{"compound": "double perovskite Sr₂CuTeO₆", "method": "r2SCAN", "magnetization M [μ_B/atom]": 0.0}
{"compound": "EuNiIn₄", "space_group": "Cmcm, orthorhombic", "method": "r2SCAN", "magnetization M [μ_B/atom]": 0.0}
{"compound": "Ca₃Ta₅O₁₅", "space_group": "P4/mbm, tetragonal", "method": "r2SCAN", "magnetization M [μ_B/atom]": 0.0}
{"compound": "RbInTe₂", "space_group": "I4/mcm, tetragonal", "method": "r2SCAN", "magnetization M [μ_B/atom]": 0.0}
{"compound": "ZrFe₅Si₃", "space_group": "P4/mmm, tetragonal", "method": "r2SCAN", "magnetization M [μ_B/atom]": 0.0}
{"compound": "La₃NiGe₂", "space_group": "Pnma, orthorhombic", "method": "r2SCAN", "remark": "the magnetic order is undecided", "magnetization M [μ_B/atom]": 0.2}
{"compound": "GdNi₃Al₉", "space_group": "R32, rhombohedral", "method": "r2SCAN", "magnetization M [μ_B/atom]": 0.0}
{"compound": "KCuZnTe₂", "space_group": "I4̄m2, tetragonal", "method": "r2SCANh", "magnetization M [μ_B/atom]": 0.0}
{"compound": "Fe₅Pt₃", "space_group": "Cmmm, orthorhombic", "method": "r2SCAN", "magnetization M [μ_B/atom]": 2.1}
{"compound": "Ir₂Si₃", "space_group": "R3̄c, rhombohedral", "method": "r2SCAN", "magnetization M [μ_B/atom]": 0.0}
{"compound": "Ti₃O₅", "space_group": "C2/m, monoclinic", "method": "r2SCAN", "magnetization M [μ_B/atom]": 0.0}
{"compound": "Tl₂SnS₃", "space_group": "Cmcm, orthorhombic", "method": "r2SCAN", "magnetization M [μ_B/atom]": 0.0}
{"compound": "CaGa₂SnN₄", "space_group": "I4̄2m, tetragonal", "method": "r2SCAN", "magnetization M [μ_B/atom]": 0.0}
{"compound": "ThPt₃", "space_group": "P6₃/mmc, hexagonal", "method": "r2SCAN", "magnetization M [μ_B/atom]": 0.0}
{"compound": "MgZn₂Te₃", "space_group": "Cc, monoclinic", "method": "r2SCAN", "magnetization M [μ_B/atom]": 0.0}
{"compound": "BaFe₂O₄", "space_group": "Cmc2₁, orthorhombic", "method": "r2SCAN", "magnetization M [μ_B/atom]": 0.0}
{"compound": "CuGa₃As₂Te₂", "space_group": "P4̄m2, tetragonal", "method": "r2SCAN+rVV10", "magnetization M [μ_B/atom]": 0.0}
{"compound": "MgGaAlS₄", "space_group": "I4̄, tetragonal", "method": "r2SCAN+rVV10", "magnetization M [μ_B/atom]": 0.0}
{"compound": "RhPdAs", "space_group": "P4/nmm, tetragonal", "method": "r2SCAN", "magnetization M [μ_B/atom]": 0.0}
{"compound": "CsPaO3", "space_group": "Pm-3m", "method": "HSE06", "magnetization M [μ_B/atom]": 0.0}
{"compound": "ThNi", "space_group": "Cmcm, orthorhombic", "method": "r2SCAN", "magnetization M [μ_B/atom]": 0.0}
{"compound": "Cr2IrB2", "space_group": "Pnnm", "method": "r2SCAN", "magnetization M [μ_B/atom]": 0.1}
{"compound": "La₄Si₂O₇Se₃", "space_group": "I4₁/amd, tetragonal", "method": "HSE06", "magnetization M [μ_B/atom]": 0.0}
{"compound": "ordered Cd₀.₁₂₅Zn₀.₈₇₅Se", "space_group": "F4̄3m, cubic", "method": "HSE06", "magnetization M [μ_B/atom]": 0.0}